Calculated properties

When MgLaAg in P-62m is calculated with PET-OMat-S (machine-learned potential), the volume is 26.4 Å³/atom.